CuRh2 (I4/mmm), on the lattice of Au2Cu by r2SCAN → electrical resistivity at 300 K 33.0 uOhm cm
Al8Sr3Y (P3m1), on the lattice of Ca3YAl8 by PBEsol → electrical resistivity at 300 K 28.3 uOhm cm
Ge6TaV2 (C222) by r2SCAN → electrical resistivity at 300 K 74.1 uOhm cm
Rh3Zn (P4/mmm) by r2SCAN → electrical resistivity at 300 K 11.7 uOhm cm
NbSiW (Fmmm), on the lattice of HfWSi by PBEsol → electrical resistivity at 300 K 59.5 uOhm cm
As2AuBa2Ni (P-6m2) by r2SCAN → electrical resistivity at 300 K 30.4 uOhm cm
GaGeInTe3 (P3m1) by PBEsol → electrical resistivity at 300 K 40.8 uOhm cm
La2PdZn (Amm2) by r2SCAN → electrical resistivity at 300 K 112.7 uOhm cm
P4ReTaW2 (P-6m2) by PBEsol → electrical resistivity at 300 K 29.9 uOhm cm
Au2MgSnSr (I-4m2), on the lattice of SrAu2ZnSn by r2SCAN → electrical resistivity at 300 K 22.7 uOhm cm
AgGa3Sr2 (P-6m2) by r2SCAN → electrical resistivity at 300 K 51.2 uOhm cm
PdPt3 (Cmmm), on the lattice of Pt3Cu by r2SCAN → electrical resistivity at 300 K 8.6 uOhm cm
BaGe2Mg2 (I4/mmm) by PBEsol → electrical resistivity at 300 K 56.3 uOhm cm
CaInLaZn (F-43m) by r2SCAN → electrical resistivity at 300 K 30.1 uOhm cm
Cu5Ir (R32) by PBEsol → electrical resistivity at 300 K 9.4 uOhm cm
HfN3NbV (Cm) by r2SCAN → electrical resistivity at 300 K 53.0 uOhm cm
GaMg7 (Fm-3m) by PBEsol → electrical resistivity at 300 K 7.0 uOhm cm
B6NbSc2 (P6/mmm) by r2SCAN → electrical resistivity at 300 K 8.8 uOhm cm
C2GaSeTi4 (P-6m2) by PBEsol → electrical resistivity at 300 K 18.4 uOhm cm
AuCuSc (Cmcm), on the lattice of ScNiCu by r2SCAN → electrical resistivity at 300 K 13.9 uOhm cm
Mo2RuTi2 (I4/mmm) by r2SCAN → electrical resistivity at 300 K 7.0 uOhm cm
IrCuMg4 (P4/mmm), on the lattice of IrCuIn4 by r2SCAN → electrical resistivity at 300 K 7.4 uOhm cm
InNiScZn (F-43m) by PBEsol → electrical resistivity at 300 K 25.2 uOhm cm
ZrRhPt (P63/mmc), on the lattice of TiRhPt by PBEsol → electrical resistivity at 300 K 26.5 uOhm cm